Calculated properties

At the DFT (r2SCAN) level, an O atom (bonded to 1 In and 2 Zn; 2.85 Å from the defect) at an O vacancy holding two H (charge 0; as two H on metals; the missing O was bonded to 1 Ga and 2 Zn; nearest metals Ga at 1.8 Å, Zn at 2.0 Å, Zn at 2.8 Å, In at 2.9 Å and Ga at 3.7 Å) in amorphous InGaZnO4 of low density (4.75 g/cm³) (remark: such values missed their lab check; a learned potential made the glass) shows a quadrupole coupling C_Q of ¹⁷O of 5.56 MHz and a field-gradient asymmetry η of 0.40.